Simulation summary

## CsErCdTe3 [Cmcm]
r²SCAN+rVV10 results
ρ: 6.04 g cm⁻³
energy relative to the most stable decomposition products: -20 meV per atom
experiment: density 6.016 g/cm³ (orthorhombic, X-ray density)

## Zr5O2N5 [C2/m]
DFT (r2SCAN) results
ρ: 6.45 g cm⁻³
energy relative to the most stable decomposition products: 58 meV per atom
cohesive energy: 7.11 eV per atom
density of states at the Fermi energy: 0.09 per eV per atom

## KS2Tb [No. 166]
DFT (r2SCAN) results
ρ: 4.17 g cm⁻³
energy relative to the most stable decomposition products: -207 meV per atom

## Fe8Mn3Si5 [No. 221]
DFT (r2SCAN) results
ρ: 7.35 g cm⁻³
energy relative to the most stable decomposition products: 86 meV per atom
cohesive energy: 4.61 eV per atom
density of states at the Fermi energy: 0.36 per eV per atom

## Cr3K2Te6 [No. 12]
r²SCAN+rVV10 results
ρ: 4.95 g cm⁻³
energy relative to the most stable decomposition products: 4 meV per atom
cohesive energy: 3.25 eV per atom
density of states at the Fermi energy: 0.18 per eV per atom

## AsCoO6Pt [No. 163]
r²SCAN+U results
ρ: 7.60 g cm⁻³
energy relative to the most stable decomposition products: 41 meV per atom
density of states at the Fermi energy: 0.35 per eV per atom

## Ba2GaIr [No. 160]
r²SCAN+rVV10 results
ρ: 6.15 g cm⁻³
energy relative to the most stable decomposition products: -10 meV per atom
cohesive energy: 4.20 eV per atom
density of states at the Fermi energy: 0.92 per eV per atom

## ScMoO4 [P2/c]
DFT (r2SCAN) results
ρ: 5.04 g cm⁻³
cohesive energy: 6.31 eV per atom

## Ag2GeMnS4 [No. 82]
DFT (r2SCAN) results
ρ: 4.43 g cm⁻³
energy relative to the most stable decomposition products: -8 meV per atom
cohesive energy: 3.60 eV per atom

## MgMnF6 [R-3]
r²SCAN+U results
ρ: 3.43 g cm⁻³
energy relative to the most stable decomposition products: -85 meV per atom
experiment: density 3.39 g/cm³ (LiSbF6 type, X-ray density)

## B4Fe2Mn [No. 71]
DFT (r2SCAN) results
ρ: 6.28 g cm⁻³
energy relative to the most stable decomposition products: 31 meV per atom
cohesive energy: 5.61 eV per atom
density of states at the Fermi energy: 0.26 per eV per atom

## O4TiV2 [No. 12]
DFT (r2SCAN) results
ρ: 4.93 g cm⁻³
energy relative to the most stable decomposition products: 40 meV per atom
cohesive energy: 6.37 eV per atom

## Cd2Sn2Bi3P [C2]
r²SCAN+rVV10 results
ρ: 6.88 g cm⁻³
energy relative to the most stable decomposition products: 78 meV per atom
cohesive energy: 2.56 eV per atom
density of states at the Fermi energy: 0.02 per eV per atom

## NaAl6Sb7Te8Cl24 [P1]
r²SCAN+rVV10 results
ρ: 3.51 g cm⁻³
energy relative to the most stable decomposition products: 4 meV per atom
cohesive energy: 3.32 eV per atom
experiment: NaAl6Sb7Te8Cl24 (triclinic): density 3.43 g/cm³ (293 K, calculated from X-ray cell)

## alpha-NiMoO4 [C2/m]
r²SCAN+U results
ρ: 4.92 g cm⁻³
energy relative to the most stable decomposition products: -61 meV per atom

## Ag3O4V [No. 15]
r²SCAN+rVV10 results
ρ: 6.45 g cm⁻³
energy relative to the most stable decomposition products: -39 meV per atom
cohesive energy: 4.49 eV per atom

## Cu3Se4Ta [No. 121]
r²SCAN+rVV10 results
ρ: 6.65 g cm⁻³
energy relative to the most stable decomposition products: 154 meV per atom
cohesive energy: 4.36 eV per atom

## AuO2Sc [No. 194]
DFT (r2SCAN) results
ρ: 8.24 g cm⁻³
energy relative to the most stable decomposition products: 17 meV per atom
cohesive energy: 5.71 eV per atom

## HgSbAs [P3m1]
optB86b-vdW results
ρ: 8.30 g cm⁻³
energy relative to the most stable decomposition products: 55 meV per atom
density of states at the Fermi energy: 0.28 per eV per atom

## CdSSe4Zn4 [No. 160]
r²SCAN+rVV10 results
ρ: 5.23 g cm⁻³
energy relative to the most stable decomposition products: 17 meV per atom
cohesive energy: 3.01 eV per atom

## 9R Li [No. 166]
optB86b-vdW results
ρ: 0.57 g cm⁻³
energy relative to the most stable decomposition products: -1 meV per atom
density of states at the Fermi energy: 0.51 per eV per atom
experiment: Li (Im-3m): density 0.534 g/cm³ (at STP)

## GaRu3Sc4 [No. 166]
r²SCAN+rVV10 results
ρ: 6.91 g cm⁻³
energy relative to the most stable decomposition products: 6 meV per atom
cohesive energy: 5.64 eV per atom
density of states at the Fermi energy: 0.48 per eV per atom

## BaIr2Ga2 [Fddd]
DFT (r2SCAN) results
ρ: 10.17 g cm⁻³
energy relative to the most stable decomposition products: -70 meV per atom
cohesive energy: 5.04 eV per atom
density of states at the Fermi energy: 0.05 per eV per atom

## Li4Ni3O16P4Sn [No. 6]
r²SCAN+U results
ρ: 3.88 g cm⁻³
energy relative to the most stable decomposition products: 58 meV per atom